| Crystal | Symmetry | Case | Method | Remark | Square-wire resistivity at 295 K (5 nm wide) [μΩ cm] | Square-wire resistivity at 295 K (10 nm wide) [μΩ cm] | Square-wire resistivity at 295 K (20 nm wide) [μΩ cm] |
|---|---|---|---|---|---|---|---|
| Cd2Lu | P6/mmm | (0001) single crystal, transport along [11-20], fully diffuse surface scattering (p = 0) | PBEsol + a Boltzmann size-effect model | not checked against measurements; its bulk resistivity comes from a calculation that missed its lab check; the phonons aren't converged; the lattice has imaginary phonons at 295 K in one or more functionals | 38.3 | 28.1 | 22.9 |
| Heusler LiAg2In | Fm-3m | (111) top surface, current along [10-1], single crystal with fully diffuse surfaces | r2SCAN + a Boltzmann size-effect model | not checked against measurements; its bulk resistivity comes from a calculation that missed its lab check | 27.6 | 17.2 | 12.0 |